DFT results

Crystal & System & Functional & Remark & log10 of the forward rate constant from the adsorbed state (s⁻¹) at 250 °C & log10 of the back-reaction rate constant in s⁻¹ at 250 °C & Decadic logarithm of the reaction probability per incident molecule at 250 °C \\
\hline
a-HfO$_2$ with an OH site density of 6.7 sites/nm² & reaction O-H* + HfCp(OMe)3 → O-Hf(C5H5)(OMe)2* + MeOH (HfCp(OMe)3 = (cyclopentadienyl)trimethoxohafnium) at a full inhibitor layer of aniline (bound by aniline + OH* → C6H6N* + H2O; 4.2 per nm²), less one molecule per cell,, 1.19 nm² cell, gas at 10 Pa & transition-state theory on HSE06-D3(BJ)//r²SCAN+rVV10 & not checked against measurements; from a constrained structure, not a true saddle; one patch of a glass that a learned potential made; the top may be a constrained point on the way into the layer; with estimated vibrations & 3.5 & 5.6 & -5.6 \\